Calculated properties

We ran DFT-PBE on the (0001) facet of TaPbS₂ (space group P6̄m2) and found that its surface formation energy is 0.3 J/m^2. We ran DFT-r2SCAN on the (010) facet of AcB₄O₆N (space group Pmn2₁) and found that its surface formation energy is 0.9 J/m^2. When the (103) facet of Pt₂YbSi₂ (space group I4/mmm) is calculated with DFT-r2SCAN, the surface formation energy is 1.2 J/m^2. When the (01-12) surface of Au2InGa2Sn (space group R3m) is calculated with r2SCAN+rVV10, the surface formation energy is 0.8 J/m^2. When the (10-11) surface of Ti2ZnN (space group P63/mmc) is calculated with DFT-r2SCAN, the surface formation energy is 2.0 J/m^2. When the (102) surface of Y2RuGa (space group P4/mmm) is calculated with r2SCAN+rVV10, the surface formation energy is 1.4 J/m^2. We ran r2SCAN+rVV10 on the (213̄0) facet of AcN (space group P6₃mc) and found that its surface formation energy is 0.9 J/m^2. We ran DFT-PBE on the (221) facet of L12 Pb₃La and found that its surface formation energy is 0.5 J/m^2. When the (001) surface of Ca2La7In3N3 (space group Cmmm) is calculated with DFT-PBE, the surface formation energy is 0.8 J/m^2. When the (101̄1) facet of GaBaSi (space group P6̄m2) is calculated with r2SCAN+rVV10, the surface formation energy is 0.7 J/m^2. We ran r2SCAN+rVV10 on the (21-31) surface of Ba3MgS3Cl2 (space group P63/mcm) (remark: perhaps lowered by a distortion) and found that its surface formation energy is 0.5 J/m^2. We ran DFT-r2SCAN on the (0001) facet of Os₂La₂Cl (space group P6̄m2) (alternative termination) and found that its surface formation energy is 0.4 J/m^2. We ran r2SCAN+rVV10 on the (0001) facet of CdTi₂C MAX phase and found that its surface formation energy is 1.8 J/m^2. We ran DFT-PBE on the (0001) surface of BaBeSi (space group P63/mmc) and found that its surface formation energy is 0.8 J/m^2. When the (10-13) surface of CdIBr (space group P-3m1) is calculated with r2SCAN+rVV10, the surface formation energy is 0.2 J/m^2. We ran DFT-r2SCAN on the (001) facet of ThCaGe₃ (space group Pmmn) and found that its surface formation energy is 0.5 J/m^2. We ran DFT-r2SCAN on the (0001) facet of Hf₄NS (space group P6̄m2) and found that its surface formation energy is 1.0 J/m^2. We ran r2SCAN+rVV10 on the (210) facet of RhNb₃ (space group Pm3̄n) and found that its surface formation energy is 3.0 J/m^2. We ran DFT-PBE on the (001) facet of Pb₄RhK (space group P4/nbm) (alternative termination) and found that its surface formation energy is 0.2 J/m^2. When the (112) facet of RhTi₂ (space group I4/mmm) is calculated with r2SCAN+rVV10, the surface formation energy is 2.7 J/m^2. When the (001) surface of BaAcAg2 (space group P21/m) is calculated with DFT-r2SCAN, the surface formation energy is 0.5 J/m^2. We ran DFT-r2SCAN on the (111) surface of Os2TiSi (space group Fm-3m) and found that its surface formation energy is 3.3 J/m^2. When the (101) facet of Ti₅SiSb₂ (space group I4/mcm) is calculated with DFT-r2SCAN, the surface formation energy is 1.7 J/m^2. We ran r2SCAN+rVV10 on the (100) facet of TlCsF₂ (space group Pmmn) and found that its surface formation energy is 0.3 J/m^2.